First-principles data

interstitial O near the interface of amorphous Al2O3 on amorphous InGaZnO4, 0.5 Å into the amorphous InGaZnO4 from interface 2, bonded to 1 O + 1 Zn at charge +2, bonded to 1 Al + 2 In + 1 Zn at charge -2 by TASK (remark: one site in one model; a metastable level in HSE06; the glass itself may hold the carrier; the same calculation in HSE06 missed its lab check) => transition level above valence band of amorphous InGaZnO4 (+1/0) 0.58 eV
amorphous gallium-zinc oxide (1:1 Ga:Zn), Zn atom (neighbours O at 1.97, 2.05, 2.17 and 2.49 Å; H at 1.63 Å; nearest metal Ga at 2.90 Å; 1.63 Å from the defect) at an O vacancy with one H 2.5 Å away (charge -1; as H on metal; the missing O was bonded to 1 Ga and 2 Zn; the metals nearest to the vacant site are Ga at 1.6 Å, Zn at 1.7 Å, Zn at 2.2 Å, Ga at 2.9 Å and Ga at 3.3 Å) by LAK on r2SCAN geometries (remark: such values missed their lab check; a learned potential made the glass; metals trap two of the electrons) => quadrupole coupling C_Q of ⁶⁷Zn -26.3 MHz, field-gradient asymmetry η 0.63
bare Ag(111), ordered monolayer of the phosphonic acid C6H2F5O3P (R-PO(OH)2 → RPO3H* + ½ H2, R = pentafluorophenyl), 3.97 molecules per nm², 2 per cell by rev-vdW-DF2 (remark: this kind of calculation missed its lab check; such changes were mostly too negative) => change in work function on coating 0.84 eV
Si3Ge (P-4m2) with P on 1.04% of the Si sites (3.8×10²⁰ cm⁻³), ordered alloy, periodic array of neutral dopants, site beside 4 Si, at the undoped r2SCAN lattice, site symmetry -42m, no spin-orbit coupling by DFT (r2SCAN) (remark: the same calculation in HSE06 missed its lab check; another form is close in energy, and other methods may prefer it) => optical effective mass along c (undoped host with as many electrons in rigid bands) 0.362 m_e, optical effective mass perpendicular to c (undoped host with as many electrons in rigid bands) 0.479 m_e
cubic TiSrO3, Ir_{Ti} by DFT (r2SCAN) (remark: the spin is unsure) => local moment on the Ir atom (charge +2, in its PAW sphere) 1.50 μB, local moment on the Ir atom (charge +1, in its PAW sphere) 1.10 μB, local moment on the Ir atom (charge 0, in its PAW sphere) 0.61 μB
W2N (I41/amd), freestanding 1.18 nm (001) film, 18 layers, W on both surfaces, cut plane 0.14 Å above the next N layer, 300 K, current ∥ more conductive in-plane <100>, atom-resolved via projection onto atomic spheres by DFT (r2SCAN) => share of the ballistic conductance (layer 1 from the top, W) 8.8 %, share of the ballistic conductance (layer 2 from the top, N) 0.7 %, share of the ballistic conductance (layer 3 from the top, W) 9.4 %, share of the ballistic conductance (layer 4 from the top, W) 4.4 %, share of the ballistic conductance (layer 5 from the top, N) 1.2 %, share of the ballistic conductance (layer 6 from the top, W) 8.7 %
RuSi (Pm-3m), K_{Ru} by DFT (r2SCAN) => Bader charge of K 0.43 e, magnetic moment of K 0 μB, relaxation volume 14.3 Å³, shortest K-Si distance 2.68 Å, shortest K-Ru distance 2.97 Å
amorphous In-Zn oxide (In:Zn = 1:2), In atom (bonded to 5 O; 3.98 Å from the defect) at an O vacancy holding one H (charge +1; as H on metal; the missing O was bonded to 2 In and 2 Zn; nearest metals Zn at 1.9 Å, In at 2.0 Å, Zn at 2.3 Å, In at 2.4 Å and Zn at 3.3 Å) by DFT (r2SCAN) (remark: not checked against measurements; a learned potential made the glass; without the cell's charged background, about 0.2 eV higher per unit of positive charge; with the core hole its sign may differ) => initial-state In 1s binding-energy shift (relative to its element's mean in the defect-free film) -0.13 eV, initial-state In 1s binding-energy shift (relative to the same atom without the defect) 0.10 eV
gaseous CrOF2, name: difluorooxochromium by G0W0@ωB97X-D3(BJ)//ωB97X-D3(BJ) (remark: not checked against measurements) => binding energy of occupied level 7 (counted from the highest, with levels of like energy grouped) 15.0 eV, binding energy of occupied level 8 (counted from the highest, with levels of like energy grouped) 15.2 eV, binding energy of occupied level 9 (counted from the highest, with levels of like energy grouped) 15.4 eV, binding energy of occupied level 10 (counted from the highest, with levels of like energy grouped) 15.8 eV, binding energy of occupied level 11 (counted from the highest, with levels of like energy grouped) 16.0 eV, binding energy of occupied level 12 (counted from the highest, with levels of like energy grouped) 16.2 eV
tellurobismuthite (Bi2Te3), vanadium at the Bi position, chemical potentials referenced to the elemental phases by rev-vdW-DF2 with HSE06 band edges (remark: not checked against measurements) => formation energy with Fermi level in mid gap 0.57 eV, most stable charge with Fermi level in mid gap 0.00 e
SiH3Cl adsorbed on Si-terminated Mo3Si(110) precovered with 3.7 PF3 per nm², 1.35 nm² cell by optB88-vdW//rev-vdW-DF2 (remark: the same calculation in rev-vdW-DF2 missed its lab check on clean surfaces; the layer rearranges into a higher form than its reference, and a lower one may exist) => adsorption energy (negative if bound) -0.81 eV, change in adsorption energy from the clean surface (positive if weaker) 0.62 eV
wurtzite Al0.86B0.14N(0001) thin-film capacitor with its top and bottom Pt(111) electrodes shorted together, film: 8 cation layers, single domain, alloy ordering: zigzag minority-cation chains, electrodes: FCC Pt strained to film, interfaces: abrupt by r2SCAN+rVV10 (remark: not checked against measurements; an electrode reconstructed) => out-of-plane zero-field polarization of the structure in the film's middle (counted from the layered hexagonal structure) 138.1 μC/cm², electric displacement field in the film's middle 138.0 μC/cm², out-of-plane strain in the film's middle (relative to the bulk at the same in-plane lattice) 0.0 %